compound & symmetry & system & theory & remark & result & expt. \\
\hline
AgLaOS & P4/nmm & (100) face, t$_{film}$ = 4.0 Å & PBE+D3(BJ) & - & ionization energy 4.80 eV & - \\
Pt & - & (001)-oriented film, roughly 10 Å in thickness, outermost Pt sites occupied by Cu & DFT-LDA & - & work function 4.72 eV & - \\
Y2Lu2S5O & C2 & - & MACE-MPA-0 (machine-learned potential) & - & E$_{f}$ -2.28 eV atom⁻¹ & - \\
Ge$_{2}$P$_{2}$Te & P$\bar{3}$m1 & isolated sheet, 1L nanosheet & PBE+D3(BJ) & - & ⟨d$_{NN}$⟩ 2.427 Å; thickness excluding van der Waals radii 7.710 Å; lattice constant a 3.604 Å & - \\
SiO2 & Ima2 & neutral O vacancy (site 3 of 3), 48-atom cell, O-rich & GGA-PBE & doubtful: it includes the strain energy of another functional's geometry & defect formation energy 4.73 eV & - \\
KYS2 & R-3m & (11-20) surface, 4.1 Å film & PET-MAD-S 1.6 (machine-learned potential) & - & surface energy γ 0.61 J/m² & - \\
RuO2 & P42/mnm & N substituting for O, 1 in 16 & r²SCAN & - & electronic DOS in a window of about ±0.4 eV centered on the Fermi energy 0.566 states/eV per atom & - \\
K & - & (110)-oriented film, roughly 11 Å in thickness, outermost K sites occupied by Mg & PBEsol+D3 & - & work function 3.19 eV & - \\
Pd2Ni2GeSi3 & Pm & neutral Si vacancy (site 3 of 3), 32-atom cell & GGA-PBE & - & electronic DOS in a window of about ±0.4 eV centered on the Fermi energy 0.296 states/eV per atom & - \\
Au$_{2}$Pd & I4/mmm & - & GGA-PBEsol & - & E$_{f}$ -0.08 eV atom⁻¹ & - \\
β-FeB & Pnma & (001) face, t$_{film}$ = 4.0 Å & GGA-PBE & - & electronic DOS in a window of about ±0.2 eV centered on the Fermi energy 0.390 states/eV per atom; electron spin polarization in an energy window around E$_{F}$ -37.42 %; largest atomic spin magnetic moment 2.329 μ_B & - \\
VTiO$_{4}$ & Cmmm & (010) face, t$_{film}$ = 13.1 Å & GGA-PBEsol & - & work function 5.32 eV & - \\
α-ZrSi & - & W replacing Zr, x_W = 6.25% & GGA-PBEsol & - & lattice constant a 6.888 Å; lattice parameter b 3.764 Å; unit-cell parameter c 5.250 Å; mean distance between the dopant and its 7 nearest neighbours 2.697 Å; lattice volume change on a per-atom basis -1.511 % & - \\
PdSeS & Pca2$_{1}$ & (100) face, t$_{film}$ = 8.7 Å & HSE & doubtful: the k-points may have missed a band edge, or a crossing of bands & E$_{vac}$ − E$_{CBM}$ 4.71 eV & - \\
HfO2 & P42/nmc & (100) surface, 5.3 Å film & r²SCAN & - & E$_{vac}$ − E$_{CBM}$ 1.82 eV & HfO2 (phase not stated): electron affinity = 2.5 eV \\
Zn$_{3}$Ge & I4/mmm & - & GGA-PBEsol & - & calculated bandgap energy 0.00 eV & - \\